{"compound": "CaZn2S3", "space_group": "C2/m", "method": "HSE", "calculated band gap [eV]": 2.65}
{"compound": "potassium trisulfide", "space_group": "Cmc21", "system": "under uniaxial strain of +0.8% in the [100] direction", "method": "evGW0@r2SCAN", "calculated band gap [eV]": 3.42}
{"compound": "vanadium monoselenide", "space_group": "Cmcm", "method": "mBEEF", "calculated band gap [eV]": 1.33}
{"compound": "In4GaP5", "space_group": "R-3m", "method": "HSE", "calculated band gap [eV]": 0.00, "expt.": "Ga0.2In0.8P (alloy, F-43m): band gap 1.54 eV (single crystal, 300 K, direct, absorption)"}